DFT results

freestanding HfO$_{2}$ membrane with (001) faces and 7 cation layers, derived from the monoclinic P21/c polymorph, nothing adsorbed on either face by PBEsol in Quantum ESPRESSO on r2SCAN+rVV10 geometries (remark: not checked against measurements) → surface energy per unit area (mean of both faces) 1.7 J/m²